When La2Al2Se3S [Cm] is calculated with DD-r²SCANH, the calculated VBM–CBM gap is 0.82 eV.
When the Ta-Nb-Cr compound TaNbCr4 [F-43m] is calculated with DFT-LDA, the density of states within about 0.2 eV of the Fermi energy is 1.107 states/eV per atom.
When CuAl3 [P-3m1] is calculated with DFT (PBEsol), the 300 K lattice-scattering resistivity in the basal plane is 4.756 uOhm cm, the phonon-limited electrical resistivity ρ_c at 300 K is 4.371 uOhm cm, the electron-phonon coupling parameter is 0.361 and the 300 K electron mean free path is 17.15 nm.
We ran r2SCAN meta-GGA on Heusler ScCu2In [Fm-3m] (-2% biaxial strain in the (001) plane) and found that its density of states within about 0.2 eV of the Fermi energy is 0.345 states/eV per atom, its ⟨v_F⟩ is 6.143 10⁵ m/s, its E_strained − E_unstrained is 5.513 meV/atom and its mean in-plane stress (negative in compression) is -2.572 GPa.
When the Mg-Au-Ag compound Mg2AuAg [Fm-3m] (initialized in the I4/mmm phase) is calculated with r2SCAN meta-GGA, the density of states within about 0.2 eV of the Fermi energy is 0.262 states/eV per atom, the ⟨v_F⟩ is 13.07 10⁵ m/s, the directionally averaged bare plasma frequency is 8.340 eV, the product of resistivity and electron mean free path, averaged over directions is 9.658 10⁻¹⁶ Ω m² and the ΔE relative to Fm-3m is -2.53 meV/atom.
We ran DD-r²SCANH+SOC on FrCs4HBr4 [I4/m] (+3% [100] uniaxial strain, lateral dimensions fixed) and found that its calculated VBM–CBM gap is 5.46 eV.
When Cu2SnGeP4 [I-4] is calculated with HSE06 hybrid DFT, the density of states within about 0.2 eV of the Fermi energy is 0.421 states/eV per atom.
When Rb2LiIrO6 [Fm-3m] is calculated with DFT (PBEsol), the formation energy per atom is -1.09 eV per atom.
We ran vdW-DF-cx on RbBrF2 [R-3m] and found that its lowest ω_opt(Γ) (< 0 if imaginary) is 86.90 cm⁻¹.
We ran MACE-MPA-0 (machine-learned potential) on the Ba-Ag-Zn-Ga compound BaAgZn2Ga [Imm2] and found that its formation energy per atom is -0.26 eV per atom.
We ran vdW-DF3-opt1 on HfRhP (hafnium rhodium phosphide) [P-62m] (remark: doubtful: it includes the strain energy of another functional's geometry) and found that its formation energy per atom is -1.21 eV per atom.
We ran DFT (PBEsol) on ZnHg3Te4 (zinc mercury telluride) [R3m] (remark: doubtful) and found that its lattice thermal conductivity at 300 K, averaged over x, y and z is 1.437 W/m·K, its lattice thermal conductivity in the c direction at 300 K is 1.024 W/m·K and its lattice thermal conductivity (κ_xx + κ_yy + κ_zz)/3 at 300 K with one isotope per element is 1.444 W/m·K.
We ran DFT (PBEsol) on Sr2ZnO2Br2 [C2/m] (-1% biaxial strain in the (100) plane) (remark: without LO-TO splitting) and found that its ω_max(Γ) is 684 cm⁻¹.
We ran revTPSS on AlN (aluminum nitride) (uniaxial strain ε = +0.5% along [0001]) and found that its calculated minimum direct band gap is 4.114 eV. When unstrained AlN (2H, P63mc) is measured, the band gap is 6.2 eV (300 K).
When the La-Pt-Mg compound La2Pt2Mg [Immm] is calculated with r2SCAN meta-GGA, the θ_D from elastic constants is 189.0 K.
We ran r2SCAN meta-GGA on Hf4CN [I-4m2] and found that its bulk resistivity at room temperature is 28.8 uOhm cm.
We ran r2SCAN meta-GGA on BaLaO (barium lanthanum oxide) [P4/nmm] and found that its average volume per atom is 40.3 Å3/atom.
When CuNiP (copper nickel phosphide) [F-43m] is calculated with OFR2, the density of states within about 0.2 eV of the Fermi energy is 0.572 states/eV per atom and the ⟨v_F⟩ is 6.448 10⁵ m/s.
We ran HSE06 hybrid DFT on Nb4WC2N3 [P-6m2] and found that its density of states within about 0.2 eV of the Fermi energy is 0.297 states/eV per atom.
We ran PET-MAD-S 1.6+D3(BJ) (machine-learned potential) on KTaN2 (potassium tantalum nitride) [I-42d] and found that its lowest ω_opt(Γ) (< 0 if imaginary) is 83.06 cm⁻¹.
We ran PET-OMat-S (machine-learned potential) on the Mg-Cu-Zn compound Mg6CuZn [I4/mmm] (remark: without LO-TO splitting) and found that its ω_max(Γ) is 248 cm⁻¹.
When TaNi [P4/nmm] is calculated with EAM (force field), the single-crystal elastic constant C11 is 121.4 GPa, the single-crystal elastic constant C12 is 131.6 GPa, the single-crystal elastic constant C13 is 122.8 GPa, the single-crystal elastic constant C33 is 176.3 GPa and the single-crystal elastic constant C44 is 66.38 GPa.
When Al2GeO5 [Cmcm] is calculated with PBEsol+U, the calculated VBM–CBM gap is 4.14 eV.
When the Sr-Sc-In compound SrScIn [P4/nmm] is calculated with HSEsol, the average volume per atom is 31.5 Å3/atom.